First-principles data

RPBE//rev-vdW-DF2 predicts that the reaction Ir(hfac)(CO)2* → Ir(CO)2* + hfac* on Ir(111) precovered with 5.6 NH per nm² (1.61 nm² cell, hfac: hexafluoroacetylacetonate) (remark: the layer rearranges into a lower form than its reference; the layer has a lower arrangement that the search missed; the barrier may be too high, as the path starts above the reactants' lowest state; counts from the reactant's rearranged layer; the top may be too high, as its layer is in a higher form than the reactant's; the search may have missed a lower arrangement of the layer) has an activation barrier relative to the adsorbed reactant of 2.49 eV.
RPBE//rev-vdW-DF2 predicts that BCl_ads → B_ads + Cl_ads on the (100) surface of rhodium (remark: the saddle has no imaginary mode on a rigid slab) has an activation barrier relative to the adsorbed reactant of 0.43 eV.
r²SCAN+rVV10//rev-vdW-DF2 gives dissociation of adsorbed H2 into 2 adsorbed H on Ru(0001) precovered with 1.9 N,N'-dimethylacetamidinate per nm² (1.59 nm² cell, Me-amd: N,N'-dimethylacetamidinate) (remark: the same calculation in rev-vdW-DF2 missed its lab check on clean surfaces' barriers) an activation barrier relative to the adsorbed reactant of 0.18 eV, an Ea,rev (from separately adsorbed products) of 0.65 eV and a TS energy vs. gas-phase reactant of -0.47 eV.
RPBE//rev-vdW-DF2 predicts that H2O(ads) → OH(ads) + H(ads) on Mo(321) at a Cl precoverage of 7.2 nm⁻² (1.11 nm² cell) has an activation barrier relative to the adsorbed reactant of 0.40 eV, an Ea,rev (from separately adsorbed products) of 1.51 eV and an ETS(covered) − ETS(clean), both relative to the gas phase of 0.25 eV.